Computed values

Crystal & Symmetry & System & Method & Remark & Result \\
\hline
FeMn4Ta5 & #123 & (101) surface plane, 8.9 Å film & HISS & - & net spin moment 0.65 μB/atom \\
Zr & Fm-3m & (110) surface, 14.2 Å film & DFT-PBEsol & - & density of electronic states g(E) within roughly 0.2 eV on either side of the Fermi level 1.510 states/eV per atom \\
Fe2Ti4As3 & - & (010)-cut slab, about 11 Å thick ({10-10} on the underlying hexagonal axes), with Zr for the outermost Ti & hybrid DFT (HSE06) & doubtful & E_vac − EF 3.50 eV \\
Sn4S7O & #146 & - & DFT (r2SCAN) & - & formation enthalpy -0.34 eV/atom \\
Ga2MnV3C2 & #156 & - & hybrid DFT (HSE06) & doubtful & formation enthalpy -0.46 eV/atom \\
ZnPbTe2 & #156 & - & PET-OMAD-S+D3(BJ) (machine-learned potential) & without LO-TO splitting & ω_max(Γ) 224 cm-1 \\
Al2Sc6CN & #225 & neutral Sc-on-Al antisite defect, 40-atom cell & MVS & - & density of electronic states g(E) within roughly 0.4 eV on either side of the Fermi level 0.422 states/eV per atom \\
Nb2Ta2C3 & - & (11-20)-cut slab, about 8 Å thick (on the ordered crystal's own axes) & hybrid DFT (HSE06) & - & density of electronic states g(E) within roughly 0.2 eV on either side of the Fermi level 0.427 states/eV per atom \\
Sn2GaPd3Sr3 & #38 & - & DFT (r2SCAN) & - & cell volume per atom 23.8 Å³/atom \\
LaZn3Al & I4mm & (100) surface, 6.5 Å film & vdW-DF-cx & - & density of electronic states g(E) within roughly 0.2 eV on either side of the Fermi level 0.708 states/eV per atom \\
Cu8Cr & #139 & (001) surface plane, 7.3 Å film & hybrid DFT (HSE06) & - & density of electronic states g(E) within roughly 0.2 eV on either side of the Fermi level 0.265 states/eV per atom; spin polarization ratio near the Fermi energy -3.23 %; largest single-site spin moment (m_max) 4.122 μ_B \\
CoLaGeN & #129 & - & r²SCAN+rVV10 & - & density of electronic states g(E) within roughly 0.2 eV on either side of the Fermi level 0.458 states/eV per atom \\